Crystal  Theory  Remark  Distance to the nearest Pd atom (at its lowest site) [Å]  Height above the clean surface's outermost atom (at its lowest site) [Å]  Bader charge (at its lowest site) [e]  Magnitude of its Hirshfeld spin moment (at its lowest site) [μB]
a single W adatom on Pd(100)  GGA-PBEsol  the adatom is metastable, as it's lower once it enters or rearranges the surface  2.34  0.83  0.99  0.00